## tetragonal CaLaS₂ (110) surface [P4/mmm], 17.2 Å thick film
SCAN+rVV10 results
work function φ: 1.9 eV

## tetragonal NbCo₃Al₂ (101) surface [P4/mmm], 10.6 Å thick film
PBEsol results
work function φ: 4.2 eV

## Pt₂Ag₅, film, in (100) orientation,, approx. thickness: 9 Å, orientation: {310} (parent cubic basis), substitution: Au for outermost Ag
LDA results
work function φ: 5.6 eV

## Zr4AlAs [P4/mcc], (101) surface, 6.3 Å film
r²SCAN+SOC results
work function φ: 3.5 eV

## tetragonal ScHfCoZn (110) surface [P4mm], 6.7 Å thick film
PBEsol results
work function φ: 3.9 eV

## Ti₃RuZn₂, film, in (101) orientation,, approx. thickness: 9 Å, orientation: {310} (parent cubic basis), substitution: Hf for outermost Ti
HSE06 results
remark: doubtful
work function φ: 3.7 eV

## tetragonal CaPd₄P₂ (001) surface [P4₂/mnm], 3.7 Å thick film
PBEsol results
work function φ: 4.0 eV

## Ti3Mo5 [C2/m], (010) surface, 4.5 Å film
PBEsol results
work function φ: 4.6 eV

## orthorhombic Nb₂B₃ (001) surface [Cmcm], 6.2 Å thick film
vdW-DF-C09 results
work function φ: 4.3 eV

## tetragonal SrInP (100) surface [P4/nmm], 10.7 Å thick film
HSE06 results
remark: doubtful
work function φ: 3.6 eV

## tetragonal CaY₄Rh₅ (101) surface [P4/mmm], 10.0 Å thick film
LDA results
work function φ: 3.5 eV

## cubic CoPtZn₂ (110) surface [Fm-3m], 4.2 Å thick film
PBEsol results
work function φ: 4.6 eV

## hexagonal Zr₃NbC₂N₂ (11-20) surface [P-6m2], 4.8 Å thick film
HSE06 results
work function φ: 3.4 eV

## Ca6IrAg5 [Cmmm], (100) surface, 7.6 Å film
HSEsol results
remark: doubtful
work function φ: 3.0 eV

## MgMnGe, film, in (100) orientation,, approx. thickness 8 Å, Zn instead of the outermost Mg
PBEsol results
work function φ: 4.4 eV

## tetragonal RhPt₄Al₅ (101) surface [P4/m], 8.5 Å thick film
r²SCAN+SOC results
work function φ: 4.5 eV